First-principles data

We ran PBE on the (110) face of HfZrO₄ (HZO) [I4₁/a] (thickness t = 5.4 Å) and found that its valence band maximum below the vacuum level is 5.48 eV.
When a neutral titanium-site vacancy in Ba₂ZrTiO₆ [Fm-3m] (supercell size: 40 atoms, reference: pure elements) is calculated with PBEsol, the formation energy E_f is 15.64 eV.
When InAlN₂(11-20) surface [R3m] (thickness t = 8.3 Å) is calculated with LAK, the valence band maximum below the vacuum level is 5.34 eV.
We ran LAK on neutral interstitial hydrogen in AlB2-type manganese diboride [P6/mmm] (calculated in a cell of 24 atoms) and found that its density of electronic states g(E) within roughly 0.4 eV on either side of the Fermi level is 0.220 states/eV per atom, its spin polarization near E_F is 3.86 %, its M_tot per cell is 0.248 Bohr magnetons and its highest spin magnetic moment among all atomic sites is 3.194 Bohr magnetons.
When ZrVSe₄(010) surface [Pc] (thickness t = 12.6 Å) is calculated with PBEsol, the density of electronic states g(E) within roughly 0.2 eV on either side of the Fermi level is 0.421 states/eV per atom, the spin polarization near E_F is 96.41 % and the highest spin magnetic moment among all atomic sites is 1.406 Bohr magnetons.
We ran rSCAN on B substituting for C in Ti3C2Ge [P63/mmc] (25% B) (remark: doubtful: the average over energy may be far from the value at the Fermi level itself, and can even change the other way) and found that its density of electronic states g(E) within roughly 0.4 eV on either side of the Fermi level is 0.345 states/eV per atom.
When CsRbAl₂As₂O₇ [Imm2] is calculated with MACE-MPA-0 (machine-learned potential), the G_VRH is 19.57 GPa, the E_VRH is 51.10 GPa, the Γ-point frequency of the computational cell's topmost phonon branch is 864.8 cm⁻¹, the formation energy referenced to the Imm2 phases of Cs₂Al₂As₂O₇ and Rb₂Al₂As₂O₇ is -0.797 meV per atom, the Poisson's ratio (Voigt–Reuss–Hill average) is 0.305 and the polycrystalline longitudinal elastic wave velocity v_l is 4.411 km/s.
When ZrTi₂N₃(10-10) surface [P-3m1] (thickness t = 10.7 Å) is calculated with PBE, the surface energy is 2.48 J m-2.
We ran PBEsol on MgZnO₂ [P3m1] and found that its cell parameter a is 3.265 Å, its lattice constant c is 5.124 Å, its density is 4.271 g cm⁻³, its average nearest-neighbor distance is 1.971 Å and its shortest interatomic distance is 1.964 Å.
When a neutral molybdenum interstitial in 2H-molybdenum diselenide [P6₃/mmc] (calculated in a cell of 24 atoms) is calculated with LDA (remark: doubtful: the moment doesn't fit the electron count, so bands are partly filled on this k-mesh), the M_tot per cell is 3.668 Bohr magnetons and the highest spin magnetic moment among all atomic sites is 2.612 Bohr magnetons.
We ran PBE on Mo₆PtAl [Pm-3] and found that its density of electronic states g(E) within roughly 0.4 eV on either side of the Fermi level is 0.661 states/eV per atom.
We ran LDA on Sb substituting for Sn in SnGeSi2O8 [Immm] (1 in 4) (remark: doubtful: it includes the strain energy of another functional's geometry) and found that its substitution energy is 2.84 eV.
When AgCu₂Sn(100) surface [Pmmn] (thickness t = 6.6 Å) is calculated with PET-MAD-S 1.6 (machine-learned potential), the surface energy is 0.91 J m-2.
We ran PBE on the (10-10) surface of Fe2Ni [P-3m1] (7.0 Å film) and found that its average nearest-neighbor distance is 2.404 Å, its extent of the slab's atomic coordinates along the surface normal is 4.790 Å and its shortest interatomic distance is 2.392 Å.
When a (001) film of Ag (about 10 Å thick) is calculated with WC, the density of electronic states g(E) within roughly 0.2 eV on either side of the Fermi level is 0.259 states/eV per atom.
In experiments on Ga0.6In0.4As (alloy, F-43m), the band gap is 0.9 eV (polycrystal, direct, n-type, extrapolated to 0 K, optical absorption). We ran PBEsol on In₂Ga₃As₅(100) surface [C2] (thickness t = 13.8 Å) and found that its calculated minimum vertical band gap is 0.853 eV.
When a substitutional bismuth impurity at the tellurium site (site 1 of 2) in SnGe₂SeTe₂ [Cm] (1/8 substitution) is calculated with PBE (remark: doubtful: it includes the strain energy of another functional's geometry), the substitution energy is 1.02 eV.
When a neutral oxygen-site vacancy (next to 6 Mg) in Mg₃ZnO₄ [Pm-3m] (supercell size: 32 atoms, reference: pure elements) is calculated with PBE, the formation energy E_f is 6.59 eV.
When MnFe₂Ni₉ [P4/mmm] is calculated with PBE, the density of electronic states g(E) within roughly 0.4 eV on either side of the Fermi level is 0.811 states/eV per atom, the spin polarization near E_F is -34.44 % and the highest spin magnetic moment among all atomic sites is 3.192 Bohr magnetons.
We ran PBEsol on PTaC₂(11-20) surface [R3m] (thickness t = 6.1 Å) (remark: doubtful: the cells may differ in a second way, such as a distortion that only some of them made, so their differences needn't come from the stated change) and found that its average nearest-neighbor distance is 1.870 Å and its shortest interatomic distance is 1.780 Å.
When inverse perovskite lithium barium fluoride is calculated with r²SCAN (remark: doubtful), the directional harmonic mean hole mass ⟨1/m_h*⟩⁻¹ is 1.906 m_0.
We ran PBE on the (010) surface of BaAl2Si2 [Pnma] (4.3 Å film) and found that its surface energy is 0.77 J m-2.
When HfNF(001) surface [P-1] (thickness t = 10.6 Å) is calculated with PBE, the valence band maximum below the vacuum level is 5.21 eV.
We ran LDA on Sc₂InN₃(100) surface [C2/m] (thickness t = 4.7 Å) and found that its average nearest-neighbor distance is 2.166 Å, its extent of the slab's atomic coordinates along the surface normal is 3.209 Å and its shortest interatomic distance is 2.119 Å.